{"compound": "the reactant complex of the gas-phase protolysis MoO2(acac)2 + H2O2 → MoO2(acac)(OOH) + Hacac", "system": "singlet; Hacac: acetylacetone (enol), acac: acetylacetonate", "method": "PW6B95-D3(BJ)//ωB97X-D3(BJ)", "remark": "not checked against measurements", "enthalpy change from the free reactants at 298 K [kJ/mol]": -39.5}
{"compound": "monoclinic HfO2", "space_group": "P21/c, monoclinic", "system": "Sc-Ti pair (ScHf–TiHf), charge 0, spin 1/2, about C1 symmetry, nucleus: Ti with 7 O at 1.82 to 2.36 Å, part of the defect, 4.23 Å from the atom with the most spin", "method": "HSE06", "remark": "not checked against measurements; a lower, rearranged state exists", "⁴⁷Ti quadrupolar coupling constant [MHz]": 18.2, "electric field gradient asymmetry parameter": 0.64}
{"compound": "a bilayer of MoSSe (S-Mo-Se from the bottom) on MoSSe (Se-Mo-S from the bottom) in AbA BcB stacking", "system": "under a vertical pressure of 4 GPa, sites lettered from the bottom, anions in capitals", "method": "optB86b-vdW", "remark": "not checked against measurements", "potential step (top vacuum minus bottom vacuum) [mV]": -124.3, "rigid-layer shear (C) mode frequency [cm-1]": 30.3, "layer-breathing mode (LBM) frequency for rigid layers [cm-1]": 52.7, "energy splitting of the two highest occupied bands at K [meV]": 132, "⟨φ⟩_top − ⟨φ⟩_bottom (layer averages of the electrostatic potential at the atoms) [mV]": -121.2}
{"compound": "HfO2/SiO2 on Si0.5Ge0.5(001) strained to Si", "system": "O atom (bonded to 2 Si at 1.62 to 1.64 Å with an angle of 150°; 2.0 Å from the defect's centre; at the Si0.5Ge0.5/SiO2 interface at the channel's lower face) at a Si dangling bond (backed by one Ge, one O and one Si) with added F (charge 0; 0.2 Å into the amorphous SiO2 from the Si0.5Ge0.5/SiO2 interface at the channel's lower face) in a stack", "method": "r2SCAN ΔSCF on HSE06 geometries", "remark": "atoms' shifts narrowly missed their lab check; one small model of the interface; the alloy is an ordered stand-in", "EB(O 1s, with defect) − EB(O 1s, same atom without defect) [eV]": 0.15}
{"compound": "F-terminated m-HfO2(-111) (18.3 F nm⁻²)", "system": "reaction HfCl2* + 2 F* → Hf vacancy + HfF2Cl2(g) at a top Hf atom (originally bonded to 6 F; already out on the surface, 6.3 Å from its lattice site), on a reconstructed surface, cell area 1.31 nm²", "method": "rev-vdW-DF2//r2SCAN+rVV10", "remark": "not checked against measurements; the surface has many rebuilt forms, and lower ones may exist; the surface is metastable, as it has a lower form", "energy change on desorption of the etch product [eV]": 1.93}
{"compound": "gas-phase oxidative addition NbCp(CO)3 + CH3CH2I → Nb(C2H5)CpI(CO)3", "method": "ωB97M-V//ωB97X-D3(BJ)", "transmission coefficient κ (Eckart tunneling, highest TS, 100 °C)": 1.1, "transmission coefficient κ (Eckart tunneling, highest TS, 200 °C)": 1.1, "transmission coefficient κ (Eckart tunneling, highest TS, 300 °C)": 1.1, "transmission coefficient κ (Eckart tunneling, highest TS, 400 °C)": 1}
{"compound": "the reaction Rh(MeCp)* + O* → Rh(cyclo[C(CH2)CHCHCHCH])* + OH* on Rh(100)", "method": "rev-vdW-DF2", "remark": "this method puts whole depositions too far uphill; a ligand is bound by another atom than usual; an adsorbate's ring lies on the surface, and has nearly left its metal", "reaction energy E_rxn, non-interacting separate adsorbates [eV]": -0.48}
{"compound": "amorphous Ga-Zn-O with Ga:Zn = 1:1", "system": "O atom (bonded to 1 Ga and 2 Zn; 3.72 Å from the defect) at interstitial H (charge -1; as a hydroxyl; nearest metals Zn at 2.3 Å, Zn at 2.5 Å, Zn at 2.6 Å, Zn at 2.6 Å and Ga at 2.8 Å)", "method": "r2SCAN", "remark": "such values missed their lab check; a learned potential made the glass; metals trap two of the electrons", "oxygen-17 quadrupolar coupling C_Q [MHz]": 4.47, "quadrupolar asymmetry parameter ηQ": 0.22}
{"compound": "the second transition state in the aqueous oxidation of the Si-H bond of Si(SiH3)F2-H (a cluster model of silicon) by H2O2 with F⁻", "system": "3 further explicit waters, etchant at 1 mol/L, its parts already together, multistep oxidation; at this point: Si-F forms, H-O forms, Si-H breaks, O-O breaks and H transfer", "method": "B3LYP-D4/C-PCM", "r(Si–H_leaving) [Å]": 1.590, "imag. freq. (abs. value) [cm-1]": 717}
{"compound": "the reaction WF6(g) + 3 H2O(g) → W(s) + 3/2 O2(g) + 6 HF(g)", "method": "RPBE//rev-vdW-DF2", "remark": "this method missed its lab check, putting depositions too far uphill", "electronic contribution to the reaction energy [eV]": 9.56, "free energy change of the reaction at 200 °C, 1 bar of each gas [eV]": 7.05, "free energy change of the reaction at 300 °C, 1 bar of each gas [eV]": 6.57, "free energy change of the reaction at 400 °C, 1 bar of each gas [eV]": 6.08}
{"compound": "short-circuited Mo(110)/HfO2(001)/Mo(110) capacitor with a polar Pca2_1 film", "system": "8 cation planes thick, bcc Mo strained to fit the film, abrupt single-domain model, polarization counted from cubic fluorite, with 1 O removed for each outermost cation at its top interface, polarized toward the top interface", "method": "r2SCAN+rVV10", "remark": "not checked against measurements; an energy is sensitive to the k-mesh; includes any change in the interface's reconstruction", "reduction energy of the stoichiometric interface (relative to O2 at 0 K, uncorrected) [eV per O removed]": 4.93}
{"compound": "clean (111) surface of copper", "system": "band of the C-H stretch of CH bonded to two C (4 modes per cell) at the reacting site after the step aniline → NHPh* + H* (aniline dissociates at a bond to H), 0.9 nm² surface cell", "method": "rev-vdW-DF2", "remark": "not checked against measurements; the product may have lower forms", "integrated IR absorption intensity per cell, polarised along the surface normal [km/mol]": 2.3}
{"compound": "a 4-atom Au cluster on bare rutile TiO2(110)", "system": "unreacted with the surface", "method": "PBEsol", "remark": "the same calculation in r2SCAN+rVV10 missed its lab check; depends on the slab's thickness", "heaped or upright minus flat-lying energy difference [eV]": 0.27}
{"compound": "(Ca, Ge)-codoped AlN in the rocksalt structure (4.17% and 4.17% of cation sites, respectively)", "system": "zero external stress, random alloy modelled by one Al44Ca2Ge2N48 SQS", "method": "r2SCAN+rVV10", "N effective coordination number": 5.9, "average bond distance of N to its bonded neighbors [Å]": 2.032}
{"compound": "surface step Al(C2H5)3Cl* + Cu* → Al(C2H5)2Cl* + Cu(C2H5)* on the Al/Cu-terminated (001) surface of η2-CuAl, indexed with axes b < c < a", "method": "harmonic transition-state theory on optB88-vdW//rev-vdW-DF2", "remark": "the same calculation in rev-vdW-DF2 missed its lab check on barriers; the saddle is only one stage's, and another may be higher; DFT didn't follow the whole path", "log10(kf/s⁻¹) at 200 °C, per site at unit coverages": 6.2, "log10(kf/s⁻¹) at 300 °C, per site at unit coverages": 7.4, "log10(kf/s⁻¹) at 400 °C, per site at unit coverages": 8.2, "log10 of the backward rate constant in site⁻¹ s⁻¹ at 300 °C and unit coverages": 1.7}
{"compound": "atomic C on the Si-terminated C49-TiSi2(021) surface", "system": "axes a < c < b, 1.2 C atoms/nm², most stable site", "method": "rev-vdW-DF2", "remark": "the real surface would probably be partly covered by its own adatoms", "height h of C above the top atoms of the bare surface [Å]": 0.09, "shortest C–Si distance [Å]": 1.78, "shortest C–Ti distance [Å]": 2.21, "partial charge on C from Bader analysis [e]": -2.15}
{"compound": "diffusion of the interstitial H along the coincidence interface of Al3Sc(111) with two sheets of graphene", "system": "coincidence lattice of 3:16 surface meshes, azimuthal rotation 30°, graphene strained by 1.8% and 1.8%", "method": "rev-vdW-DF2", "remark": "the same calculation in r2SCAN missed its lab check; an idealized interface", "migration barrier along [10-1] [eV]": 0.90, "migration barrier along [-12-1] [eV]": 0.90, "minimum migration barrier over directions, relative to the bulk value [eV]": 0.75, "migration barrier in the easiest direction minus the bulk's, plus the segregation energy [eV]": -0.36}
{"compound": "Si3H8 on Si-terminated TaSi2(10-12) with 11.8 preadsorbed Si atoms per nm²", "system": "supercell area of 1.53 nm²", "method": "RPBE//rev-vdW-DF2", "remark": "the same calculation in rev-vdW-DF2 missed its lab check on clean surfaces", "E_ads (negative if bound) [eV]": 0.45}
{"compound": "Ir diffusion along the (11-21)[1-100] symmetric tilt grain boundary in hcp Ru", "method": "RPBE", "remark": "the same calculation in r2SCAN missed its lab check", "migration energy of the Ir–vacancy pair on Ru sites along [1-100] [eV]": 1.35, "migration energy of the Ir–vacancy pair on Ru sites along [11-2-6] [eV]": 1.37}
{"compound": "isolated Ni atom on a single WS2 layer", "method": "rev-vdW-DF2", "remark": "the same calculation in r2SCAN+rVV10 missed its lab check on metal adatoms; the program warned about an electronic state", "adsorption energy relative to the free atom (negative = bound) [eV]": -3.171}
{"compound": "InGaZnO4 in the R3m structure with 11.1% Sb occupancy of the Zn positions (dopant density 1.4×10²¹ cm⁻³)", "system": "gallium and zinc occupying different crystal layers, neutral dopant superlattice, r2SCAN cell parameters of the undoped host, site symmetry m (Cs), SOC excluded", "method": "LAK on r2SCAN geometries", "remark": "the same calculation in HSE06 missed its lab check; another form is close in energy, and other methods may prefer it", "theoretical bandgap shift upon doping, measured between the host-like band edges [eV]": 0.711}
{"compound": "amorphous multicomponent oxide with In, Ga and Zn cations in a mole ratio of 1:2:1", "system": "In atom (neighbours O at 2.09, 2.17, 2.18, 2.19 and 2.25 Å; nearest metal Ga at 3.06 Å; 3.38 Å from the defect) at interstitial H (charge +1; as a hydroxyl; nearest metals Ga at 2.4 Å, Ga at 2.5 Å, In at 2.6 Å, Ga at 2.7 Å and In at 3.0 Å)", "method": "HSE06 ΔSCF on r2SCAN geometries", "remark": "not checked against measurements; a learned potential made the glass; without the cell's charged background, about 0.2 eV higher per unit of positive charge", "ΔEB(In 3d) with respect to the pristine-film In average [eV]": 0.69}
{"compound": "Al1 N1 Ti2", "space_group": "P63/mmc, hexagonal", "system": "oxygen trapped by the aluminum vacancy, O neighboring 3 Ti, incl. Al vacancy formation, μ_O from O2(g), μ_Al from pure Al", "method": "r2SCAN", "remark": "not checked against measurements", "E_sol (no ZPE) [eV]": -1.18, "solution energy E_sol including zero-point energy [eV]": -1.15}
{"compound": "alpha-Al2O3", "space_group": "R-3c, rhombohedral", "system": "Ge-Mg pair (GeAl–MgAl), charge +1, spin 1/2, about C1 symmetry, nucleus: Al with 6 O at 1.83 to 2.01 Å, 1.85 Å from the atom with the most spin", "method": "r2SCAN on HSE06 geometries", "remark": "HSE06, which gave the structure, may spread the hole too far; the isotropic part lacks core polarization", "²⁷Al isotropic hyperfine coupling constant [MHz]": -18.9, "²⁷Al anisotropic hyperfine constant b (A∥ = a + 2b) [MHz]": 0.58}